First-principles data

VMo2 in P21/m; DFT (PBEsol); E_f -0.09 eV atom⁻¹
tetragonal Y3Ge2 in P4/mbm, #127; PET-OMat-S (machine-learned potential); E_f -0.80 eV atom⁻¹
trigonal Co2AgCu in P3m1, #156; DFT (PBEsol); E_f 0.21 eV atom⁻¹
Sr2CuGe2 in C2/m; HSE06 hybrid DFT (remark: doubtful: it includes the strain energy of another functional's geometry); E_f -0.50 eV atom⁻¹
rhombohedral Pd6TeS5 in R32, #155; DFT (PBEsol); E_f -0.26 eV atom⁻¹
tetragonal Nb2CrB2 in P4/mbm, #127; r2SCAN meta-GGA; E_f -0.66 eV atom⁻¹
tetragonal Nb5S2 in I4/mmm, #139; SCAN+rVV10 (remark: doubtful: it includes the strain energy of another functional's geometry); E_f -0.68 eV atom⁻¹
tetragonal BaMgAsH in P4/nmm, #129; PET-OMat-S (machine-learned potential); E_f -0.81 eV atom⁻¹
cubic NbMo2 in Fd-3m, #227; HSE06 hybrid DFT; E_f 0.10 eV atom⁻¹
monoclinic ZrTaO4 in P21/c, #14; HSE06 hybrid DFT (remark: doubtful: it includes the strain energy of another functional's geometry); E_f -3.02 eV atom⁻¹
tetragonal Co8Cu in I4/mmm, #139; SevenNet-l3i5 (machine-learned potential); E_f 0.04 eV atom⁻¹
YGeBi in Cmcm; HSE06 hybrid DFT (remark: doubtful: it includes the strain energy of another functional's geometry); E_f -0.67 eV atom⁻¹